When Rb2PbHfSe4 (P2/m) is calculated with PBEsol, the mean bond length between the Rb site and its 6 nearest neighbours is 3.403 Å. When monoclinic RbLiTeBr$_4$Cl$_2$ (No. 5) is calculated with PBEsol, the mean bond length between the Rb site and its 6 nearest neighbours is 3.369 Å.